Computed values

| Formula | Symmetry | Case | Functional | Remark | Surface energy [J/m2] |
|---|---|---|---|---|---|
| tetragonal Mg$_{3}$Sc$_{4}$Al | P4/mmm, No. 123 | (110) surface plane, 4.9 Å film | vdW-DF2 | doubtful: it includes the strain energy of another functional's geometry | 0.9 |
| tetragonal Ti$_{2}$Bi | I4/mmm, No. 139 | (100) surface plane, 8.1 Å film | DFT (r2SCAN) | doubtful: the cells may differ in a second way, such as a distortion that only some of them made, so their differences needn't come from the stated change | 1.3 |
| monoclinic Pt$_{6}$Ni$_{5}$Al | C2/m, No. 12 | (100) surface plane, 6.5 Å film | hybrid DFT (HSE06) | doubtful: it includes the strain energy of another functional's geometry | 1.5 |
| rhombohedral Cs$_{2}$K$_{2}$CdP$_{2}$ | R$\bar{3}$m, No. 166 | (11$\bar{2}$0) surface plane, 14.4 Å film | DFT (r2SCAN) | - | 0.3 |
| trigonal MgAu$_{2}$AgAl$_{2}$ | P$\bar{3}$m1, No. 164 | (10$\bar{1}$0) surface plane, 3.9 Å film | DFT-PBEsol | - | 1.3 |
| tetragonal YSc$_{4}$ | I4/mmm, No. 139 | (110) surface plane, 9.3 Å film | hybrid DFT (HSE06) | doubtful: it includes the strain energy of another functional's geometry | 1.1 |
| rhombohedral Ta$_{3}$C$_{2}$ | R$\bar{3}$c, No. 167 | (10$\bar{1}$1) surface plane, 9.0 Å film | DFT (r2SCAN) | - | 3.4 |
| tetragonal MgLaY | I4mm, No. 107 | (100) surface plane, 7.5 Å film | hybrid DFT (HSE06) | doubtful: it includes the strain energy of another functional's geometry | 0.8 |
| wolframite-type scandium niobate | P2/c, No. 13 | (010) surface plane, 11.3 Å film | DFT (LDA) | doubtful: it includes the strain energy of another functional's geometry | 1.1 |
| hexagonal Co$_{3}$NiCu$_{2}$ | P$\bar{6}$m2, No. 187 | (11$\bar{2}$0) surface plane, 7.4 Å film | DFT-PBEsol | - | 2.6 |
| CaSc2Pt3 | P4/mmm | (101) surface, 12.4 Å film | HISS | doubtful: it includes the strain energy of another functional's geometry | 1.6 |
| monoclinic MgPt$_{2}$Si$_{2}$ | C2/m, No. 12 | (100) surface plane, 9.9 Å film | r²SCAN+SOC | - | 1.4 |
| tetragonal LaScRhSi$_{2}$ | I$\bar{4}$m2, No. 119 | (100) surface plane, 4.2 Å film | HISS | doubtful: it includes the strain energy of another functional's geometry | 1.4 |
| La2Rh2In3 | C2/m | (100) surface, 14.1 Å film | MACE-MPA-0 (machine-learned potential) | - | 0.8 |
| rhombohedral CuSiAsS | R3m, No. 160 | (11$\bar{2}$0) surface plane, 9.4 Å film | hybrid DFT (HSE06) | doubtful: it includes the strain energy of another functional's geometry | 0.6 |
| tetragonal MgLaGa$_{2}$Al | I$\bar{4}$m2, No. 119 | (100) surface plane, 8.6 Å film | DFT (r2SCAN) | - | 1.1 |
| tetragonal Ba$_{5}$Ga | P4/mmm, No. 123 | (110) surface plane, 11.7 Å film | PET-MAD-S 1.6 (machine-learned potential) | - | 0.3 |
| CaY2Au3 | P4/mmm | (101) surface, 10.1 Å film | r²SCAN+SOC | - | 1.2 |
| NdRh2Ge2 | I4/mmm | (100) surface, 8.2 Å film | MACE-MPA-0 (machine-learned potential) | - | 1.3 |
| orthorhombic V$_{5}$Au | Cmmm, No. 65 | (100) surface plane, 4.4 Å film | WC | doubtful: it includes the strain energy of another functional's geometry | 2.6 |
| V4WIr5 | P4/mmm | (110) surface, 3.9 Å film | hybrid DFT (HSE06) | doubtful: it includes the strain energy of another functional's geometry | 3.2 |
| hexagonal La$_{3}$RhAl$_{3}$Ge$_{2}$ | P$\bar{6}$2m, No. 189 | (10$\bar{1}$0) surface plane, 12.5 Å film | r²SCAN+D3(BJ)-ATM+SOC | doubtful: it includes the strain energy of another functional's geometry | 1.1 |
| tetragonal MoCuAl$_{4}$ | P4/mmm, No. 123 | (101) surface plane, 6.7 Å film | PET-OMAD-S (machine-learned potential) | doubtful: the cells may differ in a second way, such as a distortion that only some of them made, so their differences needn't come from the stated change | 1.0 |
| Ca3Zn2Ga | P4/mmm | (110) surface, 5.1 Å film | DFT (LDA) | doubtful: it includes the strain energy of another functional's geometry | 0.9 |
| CrIr5 | P4/mmm | (110) surface, 5.7 Å film | PET-OMat-S (machine-learned potential) | - | 2.9 |
| tetragonal Hf$_{5}$VRu$_{4}$ | P4/mmm, No. 123 | (101) surface plane, 12.6 Å film | N12 | not the ground state; doubtful: it includes the strain energy of another functional's geometry | 2.9 |
| TiAl5 | C2/m | (010) surface, 4.3 Å film | EAM (force field) | doubtful | 1.1 |
| orthorhombic ordered Sn$_{0.5}$Ge$_{0.5}$S$_{0.5}$Se$_{0.5}$ | Pmmn, No. 59 | (100) surface plane, 4.0 Å film | DFT-PBEsol | - | 0.2 |
| orthorhombic Ru$_{4}$Ni | Immm, No. 71 | (010) surface plane, 3.7 Å film | DFT-PBEsol | - | 3.2 |
| C54 titanium digermanide | - | (001) surface plane, 8.7 Å film | WC | doubtful: it includes the strain energy of another functional's geometry | 1.7 |
| LaRhP | P63/mmc | (11-20) surface, 6.1 Å film | PET-OMat-S (machine-learned potential) | - | 1.2 |
| WInO4 | P21/c | (010) surface, 7.2 Å film | hybrid DFT (HSE06) | doubtful: it includes the strain energy of another functional's geometry | 0.8 |